1. CaSrNH [R3m]: PBEsol on HSE06 bands+SOC direction-averaged μ_e at room temperature 71.47 cm²/Vs, basal-plane electron mobility at room temperature 73.93 cm²/Vs, electron mobility parallel to c at room temperature 66.56 cm²/Vs
2. B3N2P [I-4m2], at 3 GPa: PBEsol on HSE06 bands+SOC direction-averaged μ_e at room temperature 518.0 cm²/Vs, basal-plane electron mobility at room temperature 477.7 cm²/Vs, electron mobility parallel to c at room temperature 598.8 cm²/Vs, directionally averaged hole mobility at room temperature 172.1 cm²/Vs, hole mobility in the ab plane at room temperature 214.2 cm²/Vs, hole drift mobility μ_p (∥ c, T = 300 K) 87.82 cm²/Vs